Computed values

1. baddeleyite-type HfO2, Mg–Y defect pair (Mg_Hf–Y_Hf), in its lowest form at each charge: r2SCAN (remark: the supercell may bias an open shell's anisotropy; not checked against measurements) slope of the formation energy with tensile biaxial strain in the (001) plane (charge 0) -104 meV/%, slope of the formation energy with tensile strain under uniaxial stress along [100] (charge 0) -82 meV/%
2. monoclinic Ga2O3, Fe–Sn defect pair (Fe_Ga–Sn_Ga), in its lowest form at each charge: HSE06 (remark: the supercell may bias an open shell's anisotropy; not checked against measurements) slope of the formation energy with tensile biaxial strain in the (001) plane (charge +1, Fermi level at the valence band top) -128 meV/%, slope of the formation energy with tensile strain under uniaxial stress along [100] (charge +1, Fermi level at the valence band top) -23 meV/%